Calculated properties

## Ga11Ti2V11O48 (gallium titanium vanadium oxide) (P1)
HSE06 results
computed bandgap energy: 3.2 eV

## Rb2Li2Mg3H5F5 (Immm)
HSE06 results
computed minimum direct energy gap: 5.75 eV
computed band-gap energy (incl. SOC): 4.91 eV

## Na4Li2GeSbS2 (I4/mmm), element: Sb
r2SCAN, calibrated results
¹²¹Sb isomer shift: -0.68 mm/s

## triclinic FeVO4
r2SCAN+U, with HSE06's ε∞ results
total (electronic + ionic) dielectric constant: 13

## ThIr3B (Pm-3m)
r²SCAN results
E_f: -0.7 eV atom⁻¹

## CaCoN (P42/mmc)
Boltzmann equation in r2SCAN results
remark: without scattering by spins
ratio of maximum to minimum directional lattice thermal conductivity at room temperature from the Boltzmann transport equation with the r2SCAN functional: 3.91
κ_lat along the lowest-conductivity axis (T = 300 K, BTE, r²SCAN): 7.47 W/mK
directionally averaged lattice thermal conductivity κ_L at room temperature from the r2SCAN phonon BTE: 21.95 W/mK

## TaNiGa (F-43m)
r²SCAN results
density: 11.10 g cm⁻³
cohesive energy: 5.55 eV atom⁻¹

## Ga3AsS3 (001) surface (Cm)
r2SCAN+rVV10 results
surface energy: 0.7 J/m²

## Ga13O2N11 (I-4m2)
PBEsol results
magnetic moment per atom: 0.0 μ_B/atom

## Sr8Zr2Ta19Fe19Co2Sb21S8 (P3m1)
r²SCAN results
density: 9.02 g cm⁻³
energy relative to competing phases: 27 meV atom⁻¹

## Ti-V-Sn compound Ti3V2Sn3 (P6_3/mcm)
r²SCAN results
modulus of rigidity: 57 GPa
Young's modulus (Y): 147 GPa

## CsAu2Cd2 (I4/mmm), (102) surface
r2SCAN+rVV10 results
E_vac − E_F: 3.0 eV

## ZrMo6S8 (zirconium molybdenum sulfide) (P1), gap: G0W0, wavelength: 589, thickness: 100
r2SCAN with independent particles and G0W0's gap, where absorption reaches 1 per μm results
remark: by direct transitions alone, 0.16 eV above the indirect gap
photon energy at α = 1 × 10⁴ cm⁻¹: 1.06 eV

## LiGe3N4 (Pbca)
r2SCAN+rVV10 results
B_0: 130 GPa

## Sc2IrO6 (P42/mnm)
Boltzmann equation in r2SCAN results
relative coherence contribution to the lattice thermal conductivity at room temperature (BTE, r2SCAN): 2.52 %
average frequency-normalised phonon linewidth at room temperature (Boltzmann transport, r2SCAN): 1.64 %

## WTe3O9 (P-3)
r2SCAN+rVV10 results
mean atomic volume: 14 Å³/atom

## Hf2AsN2 (R-3m)
vdW-DF3-opt2 results
density: 10.04 g cm⁻³
energy relative to competing phases: 414 meV atom⁻¹
electronic DOS g(E_F): 0.30 per eV per atom

## Tl5IBr8 (I-4)
r2SCAN+rVV10 results
magnetic moment per atom: 0.0 μ_B/atom

## Li-Mg-Pt-Sn compound LiMgPtSn (F-43m)
r²SCAN results
density: 8.59 g cm⁻³
cohesive energy: 3.77 eV atom⁻¹
electronic DOS g(E_F): 0.259 per eV per atom

## MnTiVO4 (manganese titanium vanadium oxide) (P4_122)
r2SCAN+U results
density: 4.57 g cm⁻³
energy relative to competing phases: -12 meV atom⁻¹

## MnFeNiSi (F-43m)
phonons alone in PBEsol, with the spins held in order, at 300 K results
phonon-limited electrical resistivity at room temperature: 17.38 μΩ·cm
electron mean free path due to electron-phonon scattering at room temperature: 6.9 nm

## Fe-Pd compound Fe3Pd (Fm-3m)
PBEsol results
electron-phonon resistivity at room temperature along the direction of highest conductivity: 4.18 μΩ·cm
average phonon-limited current spin polarization: 95 %
magnitude of the average transport spin polarization (electron–phonon scattering only): 95 %
max. current spin polarization P_max over all directions (e–ph scattering only): 95 %

## Ca4FeO5 (calcium iron oxide) (C2/m)
r2SCAN+U results
density: 3.78 g cm⁻³
energy relative to competing phases: 35 meV atom⁻¹

## Sb(BO3)(TeO3) (P-1)
r2SCAN+rVV10 results
mean atomic volume: 13 Å³/atom